Formula  Symmetry  Case  Theory  Result  experimental value
monoclinic PbKF₅  C2/c  -  r²SCAN  volumetric mass density 3.94 g/cm3; decomposition energy (negative if stable) 29 meV atom⁻¹; E_coh per atom 3.54 eV/atom  -
tetragonal Sc₅SbTe₄  I4/m  -  r²SCAN  volumetric mass density 5.58 g/cm3; decomposition energy (negative if stable) 55 meV atom⁻¹; E_coh per atom 4.43 eV/atom; Fermi-level density of states 0.71 per eV per atom  -
Zn2SiO4-III  Pnma  -  r²SCAN+rVV10  volumetric mass density 4.33 g/cm3; decomposition energy (negative if stable) 14 meV atom⁻¹; E_coh per atom 5.07 eV/atom  Zn2SiO4 (willemite, R-3): density = 4 g/cm³ (specific gravity of mineral)
monoclinic V₃₂C₁₅O  C2  no spin  r²SCAN  volumetric mass density 5.88 g/cm3; E_coh per atom 6.18 eV/atom; Fermi-level density of states 0.359 per eV per atom  -
ZrTi3N  Pm-3m  -  r²SCAN  volumetric mass density 5.43 g/cm3; decomposition energy (negative if stable) 137 meV atom⁻¹; E_coh per atom 5.66 eV/atom; Fermi-level density of states 0.85 per eV per atom  -
tetragonal SnTi₂PbO₆  P4mm  -  r²SCAN  volumetric mass density 6.43 g/cm3; decomposition energy (negative if stable) 52 meV atom⁻¹; E_coh per atom 5.76 eV/atom  -
monoclinic IrHoSr₂O₆  C2/m  -  r²SCAN  volumetric mass density 7.64 g/cm3; decomposition energy (negative if stable) -20 meV atom⁻¹; Fermi-level density of states 0.31 per eV per atom  -
Y(SeO3)F  P21/c  -  r²SCAN+rVV10  volumetric mass density 4.91 g/cm3; decomposition energy (negative if stable) -9 meV atom⁻¹; E_coh per atom 5.36 eV/atom  -
tetragonal Al₅Cu₂Hf  I4/mmm  -  r²SCAN  volumetric mass density 6.17 g/cm3; decomposition energy (negative if stable) 24 meV atom⁻¹; E_coh per atom 4.35 eV/atom; Fermi-level density of states 0.25 per eV per atom  -
monoclinic In₃SbS₆  P2₁/m  -  r²SCAN+rVV10  volumetric mass density 4.76 g/cm3; decomposition energy (negative if stable) 32 meV atom⁻¹; E_coh per atom 3.55 eV/atom  -
monoclinic PtRh₄₈W₂₃  Pm  no spin  r²SCAN  volumetric mass density 15.13 g/cm3; E_coh per atom 6.51 eV/atom; Fermi-level density of states 0.549 per eV per atom  -
hexagonal TaSrSe₃  P6₃/mmc  -  r²SCAN+rVV10  volumetric mass density 6.69 g/cm3; decomposition energy (negative if stable) 148 meV atom⁻¹; E_coh per atom 5.05 eV/atom; Fermi-level density of states 0.23 per eV per atom  -